DFT results

GGA-PBEsol gives Te(Se)^{0} in a sheet of Sb2SeTe2 (35 atoms per supercell) a calculated widest gap near the Fermi level of 0.772 eV and a calculated gap between filled and empty levels of 0.772 eV. GGA-PBEsol gives the (100) surface of NiCuAl in I4mm (5.8 Å film) a mean distance to the nearest neighbour of 2.410 Å, a distance between the film's outermost nuclei of 4.287 Å and a shortest distance between two atoms of 2.387 Å. mBJ predicts that ordered Zr0.75Hf0.25O2 in Amm2, no. 38 has a calculated widest gap near the Fermi level of 5.108 eV and a calculated gap between filled and empty levels of 5.108 eV. r²SCAN+D3(BJ) predicts that a sheet of ordered Mg0.5Zn0.5I2 in P2/m, no. 10 (1L) has an ionization energy of 6.6 eV.